Simulation summary

cubic yttrium oxide, Ca_Y–N_O pair / HSE06 (remark: the host may rearrange around Ca_Y–N_O(+5); Ca_Y–N_O(+5) may not be converged) / transition level above valence band (+5/+3): 0.27 eV / transition level below conduction band (+5/+3): 5.39 eV
La5Sn3C in P63/mcm, (11-22) surface, ending in Sn over 2 La / r²SCAN / outer atoms move out from slab middle (Sn): -0.55 Å
Y₆TeO₁₂ in R3̄, point defect Cl_O, 18f site, fractional coordinates 0.04, 0.18, 0.89 / r2SCAN with HSE06 band edges / transition level above valence band (+1/-1): 3.06 eV / transition level below conduction band (+1/-1): 1.68 eV
lithium ditungstate (Li₂W₂O₇) in P1̄, point defect Mg_Li, crystallographic site 2i, (x, y, z) = (0.14, 0.5, 0.77) / HSE06 (remark: further charges may be stable) / transition level above valence band (+1/0): 4.15 eV / transition level below conduction band (+1/0): 0.96 eV
NiSCl in Pmmn / r2SCAN+rVV10 / layer spacing in the crystal: 6.89 Å / shortest contact between layers: 3.53 Å
Mn₀.₂₆₇Al₀.₇₃₃As in F4̄3m, random solid solution / r²SCAN / volume: 23.0 Å³ per atom
LiSr2ReN4 in P21/m, (001) surface, ending in Sr over N / r²SCAN / outer atoms move out from slab middle (Sr): -0.23 Å
cubic boron arsenide, As_B–C_As pair / r²SCAN (remark: As_B–C_As can rearrange into a lower defect) / binding energy (positive if they attract) (As_B(0) + C_As(-1) → As_B–C_As(-1)): 1.26 eV
h-boron nitride, B_N–C_N pair / r²SCAN (remark: B_N–C_N(-3) may not be converged) / transition level above valence band (-2/-3): 4.77 eV
Sc₃.₇₅Y₁.₂₅Ge₃ in P6₃/mcm, random solid solution / r²SCAN / mixing energy: 27.4 meV/atom / interaction parameter: 0.234 eV per shared site / density: 4.82 g/cm³ / volume above Vegard's law: 0.5 %
gallium nitride (GaN), As_N–C_N pair / r²SCAN / lowest energy found relative to the nearest pair (charge -1, 4.5 Å apart): -0.05 eV
CsOH·3H₂O in P2₁/c, point defect K_Cs / r2SCAN+rVV10 with HSE06 band edges / transition level above valence band (+1/0): 1.90 eV / transition level below conduction band (+1/0): 4.61 eV